{"compound": "Eu₄Bi₂O", "space_group": "I4/mmm, tetragonal", "method": "HSE", "computed electronic band gap [eV]": 0.00}
{"compound": "SrPd₄Bi₁₂", "space_group": "Im3̄, cubic", "method": "r2SCAN+rVV10", "computed electronic band gap [eV]": 0.00}
{"compound": "(C₄H₄N₂)(C₄H₄O₄)", "space_group": "P1̄, triclinic", "method": "HSE", "computed electronic band gap [eV]": 4.40}
{"compound": "Ag₄SeS", "space_group": "Imma, orthorhombic", "method": "HSE", "computed electronic band gap [eV]": 0.00}
{"compound": "K2PdAs2", "space_group": "Cmcm", "method": "HSE", "computed electronic band gap [eV]": 1.53}
{"compound": "Fr₂AmCl₆", "space_group": "I4/mmm, tetragonal", "method": "HSE", "computed electronic band gap [eV]": 1.67}
{"compound": "ZrOF2", "space_group": "Pca21", "method": "HSE", "computed electronic band gap [eV]": 5.95}
{"compound": "CuAu₂InO₆", "space_group": "C2/c, monoclinic", "method": "HSE", "computed electronic band gap [eV]": 1.86}
{"compound": "CuAgAl", "space_group": "I4mm, tetragonal", "method": "r²SCAN", "computed electronic band gap [eV]": 0.00}
{"compound": "SrFeF₄", "space_group": "C2/c, monoclinic", "method": "r2SCAN+U", "computed electronic band gap [eV]": 3.14}
{"compound": "CsZnVP6O18", "space_group": "P1", "method": "HSE", "computed electronic band gap [eV]": 3.47}
{"compound": "FePdPt4", "space_group": "P4/mmm", "method": "HSE", "computed electronic band gap [eV]": 0.00}